{"formula": "RbKAuBi", "sg": "P2_1/m, no. 11", "xc": "HSE06", "calculated smallest direct gap [eV]": 1.474}
{"formula": "Al2SiS", "sg": "I-42d, no. 122", "case": "+1% uniaxial strain along [100]", "xc": "PBE0", "calculated smallest direct gap [eV]": 2.790}
{"formula": "BaSrSn", "sg": "P4/nmm", "xc": "HSE06", "calculated smallest direct gap [eV]": 0.520}
{"formula": "ordered Ba0.75Sr0.25O", "sg": "Pm-3m, no. 221", "case": "+4.5% shear strain between [110] and [001]", "xc": "HSE06", "calculated smallest direct gap [eV]": 3.434}